DFT results

- Cr3ReO7F (Amm2): DFT-r2SCAN total magnetic moment per atom 0.00 μB per atom
- CuAlI4 (P-42c): DFT-PBE total magnetic moment per atom 0.00 μB per atom
- RbV2HSe2 (P4/mmm): r²SCAN+rVV10 total magnetic moment per atom 0.00 μB per atom
- Ca3Ti3Ni4Si4 (P-3m1): DFT-PBE total magnetic moment per atom 0.00 μB per atom
- LiCu3O4 (lithium copper oxide) (Pm-3n): DFT-r2SCAN (remark: the magnetic order is undecided) total magnetic moment per atom 0.00 μB per atom
- La5Cr3Tc3O18 (P3): DFT-r2SCAN total magnetic moment per atom 0.00 μB per atom
- Lu2Mn3Ir (P63/mmc): DFT-r2SCAN total magnetic moment per atom 0.00 μB per atom
- calcium wolframate (I41/amd): DFT-r2SCAN total magnetic moment per atom 0.00 μB per atom
- CsHgBrCl2 (P4/mbm): r²SCAN+rVV10 total magnetic moment per atom 0.00 μB per atom
- Hf-Pd compound HfPd3 (Pm-3m): DFT-r2SCAN total magnetic moment per atom 0.00 μB per atom
- rubidium hexafluorotantalate(V) (R-3m): DFT-PBE total magnetic moment per atom 0.00 μB per atom
- Li4(HF2)F3 (P-6m2): DFT-PBE total magnetic moment per atom 0.00 μB per atom
- Ir-Ga compound IrGa3 (Pnma): DFT-r2SCAN total magnetic moment per atom 0.00 μB per atom
- mercury thioindate (Fd-3m): DFT-r2SCAN total magnetic moment per atom 0.00 μB per atom
- LuBiSe3 (lutetium bismuth selenide) (R3m): r²SCAN+rVV10 total magnetic moment per atom 0.00 μB per atom
- CuGaGeS4 (P2): r²SCANh total magnetic moment per atom 0.00 μB per atom
- HfOsGe (hafnium osmium germanide) (Pnma): DFT-PBE total magnetic moment per atom 0.00 μB per atom
- CsLaO2 (P63/mmc): DFT-HSE06 total magnetic moment per atom 0.00 μB per atom
- ScGaS2 (scandium gallium sulfide) (R-3m): DFT-r2SCAN total magnetic moment per atom 0.00 μB per atom
- CsPbBr2Cl (Pnma): DFT-PBEsol total magnetic moment per atom 0.00 μB per atom
- RbMnGa2O5 (rubidium manganese gallium oxide) (Ama2): r²SCAN+U total magnetic moment per atom 0.00 μB per atom
- Cs2TlVF6 (cesium thallium vanadium fluoride) (Fm-3m): DFT-r2SCAN (remark: the magnetic order is undecided) total magnetic moment per atom 0.20 μB per atom
- Li-Mg-Pb compound Li2MgPb (Fm-3m): r²SCAN+rVV10 total magnetic moment per atom 0.00 μB per atom
- Ni-Al compound Ni2Al (P-3m1): DFT-r2SCAN total magnetic moment per atom 0.00 μB per atom
- AgAuIn2Se4 (silver gold indium selenide) (Pc): r²SCAN+rVV10 total magnetic moment per atom 0.00 μB per atom
- BiOsSe (bismuth osmium selenide) (P21/c): DFT-r2SCAN total magnetic moment per atom 0.00 μB per atom
- Cs3Li2Cl5 (cesium lithium chloride) (P-4m2): DFT-r2SCAN total magnetic moment per atom 0.00 μB per atom
- butter of arsenic (P212121): r²SCAN+D4 total magnetic moment per atom 0.00 μB per atom
- HfNb4BC4 (R-3m): DFT-r2SCAN total magnetic moment per atom 0.00 μB per atom
- Cu-Mn-Ga compound Cu2MnGa (Fm-3m): DFT-r2SCAN total magnetic moment per atom 0.97 μB per atom
- SrFeO(BO3) (P-6): DFT-r2SCAN total magnetic moment per atom 0.00 μB per atom
- triclinic FeVO4 (P-1): DFT-HSE06 total magnetic moment per atom 0.00 μB per atom